Calculated properties

Calculations on interstitial hydrogen near the interfaces of a HfO2/SiO2 bilayer dielectric on Si(110) (1.7 Å into the amorphous SiO2 from interface 4, the lower (110) face of Si against SiO2, bonded to 1 O at charge +1, bonded to 2 Hf at charge -1) with HISS (remark: one site in one model; shallow levels aren't counted; its depth differs with its charge) yield a stable charge with the Fermi level at the VBM of Si of 1 e and a stable charge with the Fermi level at the CBM of Si of -1 e. Calculations on a Si vacancy near the interface of SiO2 on Si(001) (model 3) (3.3 Å into the Si from interface 2, at a site bonded to 4 Si) with HSE06 (remark: one site in one model; shallow levels aren't counted; the defect moves or rebonds away from this site; a nearby site is lower; a lower state of another sort isn't counted) yield a stable charge with the Fermi level at the VBM of Si of 1 e and a stable charge with the Fermi level at the CBM of Si of -2 e. Calculations on an O vacancy near the interface of a Hf0.5Zr0.5O2 and SiO2 bilayer on Si(001), Hf0.5Zr0.5O2 outermost (4.7 Å into the amorphous Hf0.5Zr0.5O2 from interface 3, the second interface of SiO2 with Hf0.5Zr0.5O2, at a site bonded to 2 Hf + 1 Zr) with HSE06 (remark: one site in one model; shallow levels aren't counted; includes a wider rearrangement of the stack; a lower structure may be missing) yield a stable charge with the Fermi level at the VBM of Si of 2 e and a stable charge with the Fermi level at the CBM of Si of 0.00 e.